Simulation summary

| formula | case | method | remark | photon energy at which the O K-edge absorption cross section first reaches 0.25 Mb [eV] | O K-edge XAS centroid (528–548 eV) [eV] | oxygen K-edge absorption peak energy (1st of 3 peaks) [eV] | hν at the 2nd of 3 O K-edge absorption maxima [eV] | O K-edge XANES peak position (peak 3 of 3) [eV] |
|---|---|---|---|---|---|---|---|---|
| amorphous InGaZnO4 | O atom (neighbours Zn at 1.95 Å (which has 6 O), Ga at 1.95 Å (6 O), Zn at 2.00 Å (5 O), In at 2.17 Å (7 O)), melt-quench model no. 7, without defects, 1 eV smearing, energy calibration from the experimental ZnO peak position | LAK with a full core hole on r²SCAN geometries | such values missed their lab check; a learned potential made the glass | 532.22 | 539.13 | 534.1 | 539.5 | 546.1 |